Ni5O6 (C2/m) was studied in r2SCAN+U, where its vibrational Helmholtz energy A_vib at 50 K equals 66 meV atom⁻¹, its vibrational Helmholtz energy A_vib at 100 K equals 65 meV atom⁻¹, its vibrational Helmholtz energy A_vib at 200 K equals 58 meV atom⁻¹, its vibrational Helmholtz energy A_vib at 298 K equals 44 meV atom⁻¹, its vibrational Helmholtz energy A_vib at 600 K equals -36 meV atom⁻¹ and its vibrational Helmholtz energy A_vib at 1000 K equals -197 meV atom⁻¹.